monoclinic Cr2RuS5 (space group #9) by r2SCAN+rVV10 -> volume 16 Å³ per atom